α-trisilicon tetranitride, substitutional carbon impurity at the nitrogen site (site 1 of 4), substitution level 1/16; GGA-PBEsol; substitution energy 3.87 eV
SnSi5C6 in Cm, #8, substitutional boron impurity at the carbon site (site 4 of 6), substitution level 1/12; rVV10 (remark: doubtful: it includes the strain energy of another functional's geometry); substitution energy 1.60 eV
manganese monoselenide (MnSe) in C2/m, #12, substitutional chlorine impurity at the selenium site, +2% biaxial strain in the (11-20) plane, 1/18 doping; MACE-MPA-0 (machine-learned potential); substitution energy -0.01 eV
SnPtS2Se2 in Pm, #6, substitutional iodine impurity at the selenium site (next to 1 Pt and 2 Sn), substitution level 1/8; PET-MAD-S 1.6 (machine-learned potential) (remark: doubtful: it includes the strain energy of another functional's geometry); substitution energy 0.20 eV
Ga3Al3P5As in P1, #1, substitutional lead impurity at the aluminum site (next to 2 As and 2 P), substitution level 1/6; GGA-PBE (remark: doubtful); substitution energy 2.58 eV
MoSi2C3 in P3m1, #156, substitutional phosphorus impurity at the carbon site (site 1 of 6), substitution level 1/24; GGA-PBE; substitution energy -0.69 eV
AlBN2 in P3m1, #156, substitutional zinc impurity at the aluminum site, substitution level 1/9; GGA-PBEsol; substitution energy 4.16 eV
MoCr2Si6 in C222, V substituting for Mo, 1 in 4; PET-OMat-S (machine-learned potential); substitution energy -0.32 eV
GaAlO3 in R-3, Pb substituting for Al, 1 in 8; GGA-PBE; substitution energy 7.68 eV
NbSSe in P-3m1, #164, substitutional tungsten impurity at the niobium site, substitution level 1/8; GGA-PBEsol (remark: doubtful: it includes the strain energy of another functional's geometry); substitution energy 0.89 eV
InGa2P3 in Cm, Sn substituting for P (next to 3 Ga and 1 In), under -3.6% of biaxial strain in the (11-20) plane ({110} on the underlying cubic axes), 1 in 12; GGA-PBE; substitution energy 2.04 eV
SnGe7Si2 in Cm, #8, substitutional boron impurity at the germanium site (site 4 of 7), substitution level 1/21; PET-MAD-S 1.6 (machine-learned potential); substitution energy 0.79 eV
LiBaP in P31m, Ge substituting for P (next to 3 Ba and 6 Li), 1 in 9; GGA-PBEsol; substitution energy 1.82 eV
HfWN2 in P-6m2, O substituting for N, 1 in 18; GGA-PBEsol; substitution energy -0.36 eV
zinc tin diphosphide (ZnSnP2) in P-4m2, #115, substitutional germanium impurity at the phosphorus site, substitution level 1/16; GGA-PBEsol (remark: doubtful: it includes the strain energy of another functional's geometry); substitution energy 1.14 eV
Zn3In2S6 in P3m1, Al substituting for Zn (site 3 of 3), 1 in 9; rev-vdW-DF2; substitution energy 0.36 eV
Nb3Sb in P4_2/mmc, #131, substitutional zirconium impurity at the niobium site (site 1 of 2), -2.4% biaxial strain in the (001) plane, 1/24 doping; GGA-PBEsol (remark: doubtful: it includes the strain energy of another functional's geometry); substitution energy 0.22 eV
Zr2W2C3 in R3m, #160, substitutional iron impurity at the tungsten site (site 1 of 2), substitution level 1/8; GGA-PBEsol; substitution energy 1.09 eV
γ-Ba4Ta2O9 in P6_3/m, #176, substitutional titanium impurity at the tantalum site, substitution level 1/4; r2SCAN meta-GGA; substitution energy 2.47 eV
chalcopyrite lithium gallium ditelluride in I-42d, #122, substitutional germanium impurity at the gallium site, substitution level 1/10; DFT-LDA (remark: doubtful: it includes the strain energy of another functional's geometry); substitution energy 1.41 eV
In3GaN4 in P-43m, #215, substitutional lead impurity at the indium site, substitution level 1/12; AM05 (remark: doubtful: it includes the strain energy of another functional's geometry); substitution energy 1.77 eV
Ga2AlAsSb2 in P3m1, #156, substitutional tellurium impurity at the antimony site (next to 3 Al and 1 Ga), substitution level 1/8; r2SCAN meta-GGA (remark: doubtful: it includes the strain energy of another functional's geometry); substitution energy 0.16 eV
GeSi11 in P1, #1, substitutional arsenic impurity at the silicon site (site 4 of 6), substitution level 1/33; GGA-PBE; substitution energy 0.52 eV
PbSnSe2Te in R3m, #160, substitutional bromine impurity at the tellurium site, substitution level 1/7; optB88-vdW (remark: doubtful: it includes the strain energy of another functional's geometry); substitution energy -1.58 eV